First-principles data

crystal & space group & method & estimated depth of Ce³⁺'s 5d level below the conduction band [eV] \\
\hline
LaTeI & Pmmn, orthorhombic & r²SCAN+U, at the ground state's structure & 0.14 \\
SrLaGa₃O₇ & Cmm2, orthorhombic & r²SCAN+U, at the ground state's structure & -0.35 \\
NaGdO₂ & R3̄m, rhombohedral & PBEsol, at the ground state's structure & 0.13 \\
Gd₄O₄(BO₃)Cl & P2₁/c, monoclinic & PBEsol, at the ground state's structure & 0.77 \\
SrAl2S4 & Cccm & PBEsol, at the ground state's structure & 1.82 \\
Sr3Sc4O9 & R3 & r²SCAN+U, at the ground state's structure & 0.81 \\
La2SiO4Se & Pbcm & PBEsol, at the ground state's structure & 0.76 \\
Sr3Al2O6 & I4/mmm & r²SCAN+U, at the ground state's structure & 0.54 \\
La₂MgSnO₆ & R3̄, rhombohedral & PBEsol, at the ground state's structure & 0.06 \\
Ca₂YSbO₆ & R3̄, rhombohedral & r²SCAN+U, at the ground state's structure & 0.10 \\
LiSr₄B₃N₆ & Im3̄m, cubic & r²SCAN+U, at the ground state's structure & 0.05 \\
CsSrI₃ & Cmcm, orthorhombic & r²SCAN+U, at the ground state's structure & 1.82 \\
BaLa₂ZnO₅ & I4/mcm, tetragonal & PBEsol, at the ground state's structure & 0.10 \\
Lu₂Si₂O₇ & C2/m, monoclinic & r²SCAN+U, at the ground state's structure & 0.56 \\
GdHBrF & R3̄m, rhombohedral & PBEsol, at the ground state's structure & 0.55 \\
La₃YO₆ & R3̄, rhombohedral & r²SCAN+U, at the ground state's structure & -0.04 \\